When the Σ59 (553)[1-10] symmetric tilt grain boundary in rock-salt MgO is calculated with DFT-HSE06 (remark: not checked against measurements), the work of separation into two free surfaces is 2.75 J/m2.

We ran B2GP-PLYP-D3(BJ)//ωB97X-D3(BJ) on the gas-phase ion-pair formation e⁻ + SiCl2(OH) → SiCl(OH)⁺ + Cl⁻ + e⁻ (remark: not checked against measurements) and found that its thermochemical threshold at 0 K is 8.50 eV.

When an O atom (neighbours In at 2.02 Å (which has 4 O), In at 2.06 Å (6 O), In at 2.10 Å (5 O); 2.45 Å from the defect) at an O vacancy holding one H (charge +1; as H on metal; the missing O was bonded to 4 In; nearest metals In at 2.0 Å, In at 2.5 Å, In at 2.6 Å, In at 3.0 Å and In at 3.7 Å) in amorphous In2O3 is calculated with LAK ΔSCF on r²SCAN geometries (remark: not checked against measurements; a learned potential made the glass; without the cell's charged background, about 0.2 eV higher per unit of positive charge), the ΔE_B(O 1s) with respect to the pristine-film O average is 0.33 eV.

When CH₃C/CoSi₂(111) adlayer system with Si termination (1.12 nm² cell) is calculated with optB88-vdW//rev-vdW-DF2 (remark: not checked against measurements; lies above a mixture of thinner and denser layers in rev-vdW-DF2), the mean energy of formation per adsorbate from CH₄(g) and H₂(g) at 1.8 per nm² is 2.44 eV.

We ran RPBE//rev-vdW-DF2 on an adlayer of atomic C on Ni-terminated δ-Ni₂Si(100) (axes b < a < c) (1.05 nm² cell) (remark: not checked against measurements; the surface itself rearranges) and found that its mean energy of formation per adsorbate from CH₄(g) and H₂(g) at 3.8 per nm² is 2.92 eV and its mean energy of formation per adsorbate from CH₄(g) and H₂(g) at 5.7 per nm² is 3.04 eV.

When gaseous Nb(OMe)3 (name: trimethoxoniobium) is calculated with binary-encounter-Bethe (BEB) theory on Hartree-Fock orbitals with an ωB97M-V threshold (remark: not checked against measurements; Hartree-Fock's electronic state may differ from DFT's), the total electron-impact ionization cross section Q_ion(8 eV) is 0.906 Å², the total electron-impact ionization cross section Q_ion(10 eV) is 1.65 Å², the total electron-impact ionization cross section Q_ion(12 eV) is 2.25 Å², the total electron-impact ionization cross section Q_ion(15 eV) is 3.89 Å², the total electron-impact ionization cross section Q_ion(20 eV) is 7.15 Å² and the total electron-impact ionization cross section Q_ion(30 eV) is 12.5 Å².

When Mo(CO)6 adsorbed on a full inhibitor layer of HCOOH (bound by HCOOH + NH2* → CHO2* + NH3; 4.3 per nm²) on amorphous Si3N4 with 4.3 NH2 and 4.3 NH per nm² (1.16 nm² cell) is calculated with transition-state theory on optB88-vdW//r²SCAN+rVV10 (remark: not checked against measurements; one patch of a glass that a learned potential made; the slab has a lower form; with estimated vibrations), the Arrhenius activation energy E_a,des for desorption of the intact molecule, T = 250 °C is 0.59 eV, the log10 of the rate constant for non-dissociative desorption in s⁻¹ at 150 °C is 9.3, the log10 of the rate constant for non-dissociative desorption in s⁻¹ at 250 °C is 10.7 and the log10 of the rate constant for non-dissociative desorption in s⁻¹ at 350 °C is 11.6.

We ran r²SCAN+rVV10 on (Zn, Ti)-codoped w-AlN with Zn on 8.33% and Ti on 8.33% of cation sites (stress-free, one quasi-random Al40Zn4Ti4N48 cell, single domain) (remark: not checked against measurements) and found that its elastic tensor component C11 is 373 GPa, its elastic tensor component C12 is 145 GPa, its elastic tensor component C13 is 116 GPa, its elastic tensor component C33 is 331 GPa and its elastic tensor component C44 is 110 GPa.

We ran transition-state theory on ωB97M-V//r²SCAN+rVV10 on the reaction O-H* + BuCCH → O-(BuCCH·H)* (BuCCH = 1-hexyne) on amorphous HfO₂ with 6.7×10¹⁴ OH/cm² (1.19 nm² cell, gas at 10 Pa) (remark: r2SCAN+rVV10 missed its lab check on sticking probabilities; a lower path may exist; one patch of a glass that a learned potential made) and found that its log10 of the first-order rate constant for reaction of the adsorbed species, in s⁻¹, at 250 °C is -6.9.

When a Zn atom (bonded to 3 O and 1 H; to 4 O without the defect; 1.71 Å from the defect) at an O vacancy holding two H (charge 0; as two H on metals; the missing O was bonded to 2 Ga and 1 Zn; nearest metals Zn at 1.7 Å, Ga at 2.0 Å, Ga at 2.7 Å, Zn at 2.8 Å and Zn at 3.5 Å) in underdense amorphous InGaZnO₄ of density 5.24 g/cm³ is calculated with HSE06 on r²SCAN geometries (remark: such values missed their lab check; a learned potential made the glass; includes a lasting rearrangement of the glass; the sign means little, as η is near 1), the C_Q(⁶⁷Zn) is -13.6 MHz.

We ran ωB97X-D3(BJ) on gaseous PH2(OEt)⁺ (doublet, cation of: ethoxyphosphine) and found that its zero-point energy is 2.424 eV.

When an isolated pair of neutral Y and Hg atoms (lowest electronic state found, relative to the separate atoms) is calculated with scalar-relativistic MP2 (remark: not checked against measurements), the two-body interaction energy at 0.35 Å separation is 10551.1 eV, the two-body interaction energy at 0.4 Å separation is 7274.9 eV, the two-body interaction energy at 1.1 Å separation is 171.4 eV, the two-body interaction energy at 1.2 Å separation is 112.4 eV, the two-body interaction energy at 1.3 Å separation is 74.98 eV and the two-body interaction energy at 1.4 Å separation is 50.66 eV.

When layered hexagonal GaN alloyed with B (25% of the cation sublattice), flat layers imposed (stress-free, one quasi-random Ga36B12N48 cell) is calculated with r²SCAN+rVV10, the average Bader charge per Ga atom is 1.68 e, the average Bader charge per B atom is 2.26 e and the average Bader charge per N atom is -1.83 e.

We ran RPBE//r²SCAN+rVV10 on (diisopropylamino)silane adsorbed on pristine Cu(111) (0.88 nm² cell) (remark: not checked against measurements) and found that its non-dissociative adsorption energy (negative if bound) is 0.82 eV.

When tetragonal (P42/nmc) ZrO2 with Al on 6.25% of the cation sites and compensating vacancies on 1.56% of the O sites (clamped to the polar phase's (111) plane at +1% biaxial strain, in its own lowest orientation, one quasi-random Zr30Al2O63 cell) is calculated with DFT (LDA) (remark: the same calculation in r2SCAN+rVV10 missed its lab check), the total energy relative to the ferroelectric orthorhombic (Pca2_1) film is -3.9 meV per formula unit.

We ran PBE0-D3(BJ)//ωB97X-D3(BJ) on the gas-phase reaction MoOF4 + C6H5OH → MoO(OC6H5)F3 + HF (second reactant: a molecular model of a phenolic hydroxyl; surface modeled: an oxidised carbon mask, or a resist) (remark: not checked against measurements) and found that its H(TS) − H(separated reactants) at 298 K on the singlet (S = 0) surface is 17.7 kJ mol⁻¹.

We ran LAK on r²SCAN geometries on an O atom (bonded to 4 In; to 3 In without the defect; 2.64 Å from the defect) at interstitial H (charge -1; as H on metal; nearest metals In at 1.9 Å, Zn at 2.0 Å, In at 2.0 Å, Ga at 3.2 Å and In at 3.5 Å) in amorphous In-Ga-Zn-O (In:Ga:Zn = 4:1:1) (remark: such values missed their lab check; a learned potential made the glass; usually not the lowest form at this charge) and found that its ¹⁷O quadrupole coupling constant (C_Q) is 1.09 MHz.

We ran optB88-vdW//rev-vdW-DF2 on the reaction cyclo[C(CCHO)CCHCHCH]* → cyclo[C(CCH)CCHCHCH]* + O* on Rh(211) (remark: the same calculation in rev-vdW-DF2 missed its lab check) and found that its reaction barrier measured from the adsorbed reactant is 1.31 eV.

We ran DFT-PBEsol on the band of the Al-O stretch of OH bonded to two Al (one mode per cell) at the reacting site after the step O-H* + MoCl5 → O-MoCl4* + HCl on α-Al₂O₃(0001) (hydroxylated, bridging OH: 15.3 nm⁻²) (1.4 nm² cell) (remark: such values missed their lab check in r2SCAN+rVV10; the product may have lower forms; less sure, as it couples to atoms that were held) and found that its ω_harm is 695 cm⁻¹.

We ran CCSD(T)//PBE0-D3(BJ) on the gas-phase reaction SeH(OMe) → SeH2 + HCHO (remark: not checked against measurements) and found that its ΔH_298K for the reaction is -25.2 kJ mol⁻¹.

We ran B2GP-PLYP-D3(BJ)//ωB97X-D3(BJ) on the gas-phase dissociative electron attachment e⁻ + pyrazine → C4H3N2 (SMILES [c]1cnccn1) + H⁻ (remark: not checked against measurements) and found that its thermochemical threshold at 0 K is 4.04 eV.

When gaseous Cr(acac)3 (name: tris(acetylacetonato)chromium) is calculated with binary-encounter-Bethe (BEB) theory on Hartree-Fock orbitals with an ωB97M-V threshold (remark: not checked against measurements; its ionization threshold is unsure; Hartree-Fock's electronic state may differ from DFT's), the total electron-impact ionization cross section Q_ion(8 eV) is 0.0471 Å², the total electron-impact ionization cross section Q_ion(10 eV) is 1.29 Å², the total electron-impact ionization cross section Q_ion(12 eV) is 2.56 Å², the total electron-impact ionization cross section Q_ion(15 eV) is 5.40 Å², the total electron-impact ionization cross section Q_ion(20 eV) is 13.8 Å² and the total electron-impact ionization cross section Q_ion(30 eV) is 27.7 Å².

When the reaction Mo(CO)6 → Mo(CO)6* (between the inhibitors) at a full inhibitor layer of butyl(dimethylamino)dimethylsilane (bound by SiMe2(nBu)(NMe2) → SiC8H20N* + ½ H2; 2.0 per nm²) on bare W(110) (1.48 nm² cell, gas at 10 Pa) is calculated with transition-state theory on r²SCAN+rVV10 (remark: not checked against measurements; from a constrained structure, not a true saddle; the inhibitors move aside, over an unknown barrier; the top may be a constrained point on the way into the layer; with estimated vibrations), the log10(net TOF / s⁻¹) at 150 °C, without competing reactions is -14.7, the log10(net TOF / s⁻¹) at 250 °C, without competing reactions is -12.3 and the log10(net TOF / s⁻¹) at 350 °C, without competing reactions is -10.7.

We ran r²SCAN+rVV10 on the band of the O-H stretch of weakly hydrogen-bonded OH bonded to Si (2 modes per cell) at the reacting site after the step O-H* + Si(nPr)Cl3 → O-Si(nPr)Cl2* + HCl on hydroxylated α-cristobalite SiO₂(101) (single silanols, 4.9 OH/nm²) (1.6 nm² cell) (remark: the product may have lower forms) and found that its average length of the bonds undergoing the stretching vibration is 0.964 Å, its longitudinal interatomic force constant (Cartesian IFC) of the bond is 48.1 eV/Å² and its H···Cl hydrogen-bond length is 2.45 Å.

We ran RPBE + defect scattering theory on off-center Cl on Nb's site in niobium trialuminide (Al₃Nb) (I4/mmm) (D022 structure) (remark: not checked against measurements; only the initial slope, as a whole at.% may add far less) and found that its Δρ_0,avg/c in the dilute limit is 116 μΩ cm per at.%.

When interstitial N in HfSi2 (Cmcm) is calculated with DFT-r2SCAN, the defect relaxation volume (216-site supercell) is 11.3 Å3, the separation between the defect atom and its nearest Si neighbour is 1.75 Å and the QTAIM charge of the N defect atom is -2.25 e.

When S on Si's site next to a vacancy of Si in diamond cubic Si (Fd-3m) (charge +1, spin 1/2, about Cs symmetry, nucleus: Si with 3 Si at 2.34 Å, with the most spin) is calculated with r²SCAN on HSE06 geometries, the N↑ − N↓ in the atom's Voronoi cell is 0.525 electrons.

When the gas-phase dissociative ionization e⁻ + acnac → CH3NCCHC(O)CH3 + CH3⁺ + 2 e⁻ (parent molecule: the neutral radical of the 4-methylamino-3-penten-2-onato ligand) is calculated with B2GP-PLYP-D3(BJ)//ωB97X-D3(BJ) (remark: not checked against measurements), the thermochemical threshold at 0 K is 11.16 eV.

When gaseous SeOBr (name: bromooxoselenium) is calculated with ωB97X-D3(BJ), the Hirshfeld charge of the selenium atom is 0.36 e, the Hirshfeld charge of the oxygen atom is -0.28 e, the Hirshfeld charge of the bromine atom is -0.08 e, the Hirshfeld spin population on the Se atom is 0.53, the Hirshfeld spin population on the O atom is 0.42 and the Hirshfeld spin population on the Br atom is 0.05.

We ran ωB97M-V//ωB97X-D3(BJ) on the gas-phase dissociation RhCp(CO)(N2)⁻ (in loosely held pieces) → RhCp(CO)⁻ + N2 (remark: not checked against measurements) and found that its ΔE_diss(0 K) is 0.07 eV.

We ran DFT-r2SCAN on the bcc Mo(001) / Ru-terminated CsCl-type RuAl(001) junction (listed from the bottom up, strained by up to 2.8%, close-packed rows parallel) (remark: an idealized interface) and found that its Mo–RuAl interlayer spacing (Mo bottom, RuAl top) is 1.48 Å, its d_min(Mo–Al) across the lower Mo/upper RuAl interface is 3.10 Å and its d_min(Mo–Ru) across the lower Mo/upper RuAl interface is 2.63 Å.

When the H interstitial (Hᵢ) in rutile germanium oxide (charge +1, Cs symmetry) is calculated with HSE06 at r²SCAN's lattice, the d(H–O) at the defect is 0.985 Å and the H...O separation between the hydrogen of the defect and the closest acceptor it points towards is 1.937 Å.